Computed values

monoclinic Sr₂CaMoO₆ (strontium calcium molybdenum oxide) (P2₁/c, monoclinic), substitutional Li on the Ca site (LiCa) | HSE06 | transition level above valence band (+1/-1) 1.18 eV | transition level below conduction band (+1/-1) 2.60 eV
zincblende gallium arsenide, Be-O pair (BeGa–OAs) | HSE06 (remark: the host may rearrange around Be_Ga–O_As(-2); the host may rearrange around O_As(-1)) | binding energy (positive if they attract) (Be_Ga(-1) + O_As(-1) → Be_Ga–O_As(-2)) 0.19 eV